First-principles data

Sc2MgPd3 (P4/mmm)
functional: r²SCAN
incompressibility: 112 GPa

C10H11NO3S (P-1, No. 2)
functional: r²SCAN+rVV10
incompressibility: 14 GPa

Sn2ZnCdAs4 (I-4, No. 82)
functional: r²SCAN+rVV10
incompressibility: 61 GPa

Sn2Fe3Ge (P6/mmm, No. 191)
functional: r²SCAN
incompressibility: 103 GPa

Co4BaGe6 (I-42m, No. 121)
functional: r²SCAN
incompressibility: 120 GPa

Ca3ScRhO6 (R-3c)
functional: r²SCAN
incompressibility: 133 GPa

inverse Heusler Mn2NiGa (F-43m)
functional: r²SCAN
incompressibility: 121 GPa

C14H14Cu2I2N4 (P-1, No. 2)
functional: r²SCAN+rVV10
incompressibility: 16 GPa